Calculated properties

According to r2SCAN+rVV10, the (10-10) surface of Sc3GaO in P63/mmc (10.5 Å film) has a DOS within ~0.2 eV of EF of 0.968 states/eV per atom.

At the r2SCAN+SOC level, the (101) TaSn₂ surface in I4/mcm (8.6 Å film) shows a DOS within ~0.2 eV of EF of 0.453 states/eV per atom.

At the DFT (PBEsol) level, the (100) Ti₂IrSi₂ surface in P4/mbm (6.1 Å film) shows a DOS within ~0.2 eV of EF of 0.697 states/eV per atom.

According to TASK, the (100) TaNb₂Al₉ surface in C2/m (8.6 Å film) has a DOS within ~0.2 eV of EF of 0.626 states/eV per atom.

At the HSE06 hybrid DFT level, the (10-10) surface of Hf6CuTe2 in P-62m (13.0 Å film) shows a DOS within ~0.2 eV of EF of 0.739 states/eV per atom.

According to DFT (PBEsol), Ti₄AlC₂S in P6̄m2 has a DOS within ~0.2 eV of EF of 0.291 states/eV per atom, a Voigt–Reuss–Hill shear modulus of 132.2 GPa, a Hill-averaged Young's modulus of 312.3 GPa, a single-crystal elastic constant C11 of 339.9 GPa, a single-crystal elastic constant C12 of 71.71 GPa and a single-crystal elastic constant C13 of 84.33 GPa.

According to HSE06 hybrid DFT, the (112̄0) ScAuGa surface in P6₃/mmc (6.6 Å film) (remark: doubtful) has a DOS within ~0.2 eV of EF of 0.580 states/eV per atom.

According to DFT-LDA, Ti₄AuZnC₂ in P6̄m2 has a DOS within ~0.2 eV of EF of 0.748 states/eV per atom.

At the WC level, the (001) WPd₄ surface in I4/m (9.6 Å film) shows a DOS within ~0.2 eV of EF of 0.887 states/eV per atom.

According to DFT (PBEsol), the (112̄0) Ba₂PtPdGa₆ surface in R3̄m (9.8 Å film) (remark: doubtful: the cell's symmetry or starting geometry may have kept it from a lower structure) has a DOS within ~0.2 eV of EF of 0.432 states/eV per atom.

According to DFT-LDA, the (101̄0) Sc₃NiAl₅ surface in P6̄2m (17.3 Å film) has a DOS within ~0.2 eV of EF of 0.600 states/eV per atom.

According to rev-vdW-DF2, Mg6ZnIn2 in P-62m has a DOS within ~0.2 eV of EF of 0.453 states/eV per atom.

At the HSE06 hybrid DFT level, a thin film exposing the (001) face of Ca₈Mg₂Rh (about 13 Å thick (on the ordered crystal's own axes)) shows a DOS within ~0.2 eV of EF of 0.752 states/eV per atom.

At the DFT (PBEsol) level, the (101) CuSn₄ surface in P4/nbm (4.3 Å film) shows a DOS within ~0.2 eV of EF of 0.428 states/eV per atom.

According to r2SCAN+SOC, TiNb₂Si₆ in C222 has a DOS within ~0.2 eV of EF of 0.242 states/eV per atom.

At the DFT (PBEsol) level, the (100) Hf₆FeNi surface in I4/mmm (11.2 Å film) shows a DOS within ~0.2 eV of EF of 1.002 states/eV per atom.

At the rev-vdW-DF2 level, Hf2ZrSe4Te2 in Cm shows a DOS within ~0.2 eV of EF of 0.167 states/eV per atom.

According to HSE06 hybrid DFT, the (100) surface of La4GaSb in C2/c (4.1 Å film) has a DOS within ~0.2 eV of EF of 1.224 states/eV per atom.

At the BEEF-vdW level, Cd₄S₃Se in C2/m shows a DOS within ~0.2 eV of EF of 0.081 states/eV per atom.

According to HSE06 hybrid DFT, HfMo₂Ga₂ in P4/mbm has a DOS within ~0.2 eV of EF of 0.196 states/eV per atom.

According to HSE06 hybrid DFT, the (100) BaGa₂Ge₂ surface in I4/mmm (13.4 Å film) (remark: doubtful) has a DOS within ~0.2 eV of EF of 0.368 states/eV per atom.

According to r2SCAN meta-GGA, the (112̄0) LaZnAsN surface in P6₃mc (6.0 Å film) has a DOS within ~0.2 eV of EF of 0.934 states/eV per atom.

At the vdW-DF-cx level, a 2D form of HfTiV₂Se₈ in C2/m (2 layers) shows a DOS within ~0.2 eV of EF of 0.483 states/eV per atom, an electron spin polarization in an energy window around EF of 78.09 % and a maximum local spin moment of 1.283 Bohr magnetons.

According to HSE06 hybrid DFT, the (11-20) surface of TiTa2Ru4Al in R-3m (8.7 Å film) has a DOS within ~0.2 eV of EF of 0.427 states/eV per atom.